Formula & Space group & System & Method & Average surface stress (f$_{xx}$ + f$_{yy}$)/2 (positive in tension) [N/m] \\
\hline
(111)-oriented B1 ScSb surface & - & a half-occupied layer of Sc termination above Sb & r2SCAN+rVV10 & -0.9 \\
(110)-oriented rock-salt ZrN surface & Fm$\bar{3}$m & ZrN termination above ZrN & r²SCAN & 1.3 \\